rev-vdW-DF2 run on MoCp2Cl2 adsorbed on Mo(110) precovered with 5.7 CH3 per nm², slab cell with a surface area of 1.75 nm² (remark: an adsorbed state may be short-lived) finished: nearest surface Mo distance from adsorbate C = 2.28 Å, nearest surface Mo distance from adsorbate H = 2.10 Å, nearest surface Mo distance from adsorbate Cl = 2.56 Å, r_max(C–C), adsorbate-internal bonds = 1.50 Å, d_max(Mo-C) within the adsorbate = 2.40 Å, d_max(Mo-Cl) within the adsorbate = 2.51 Å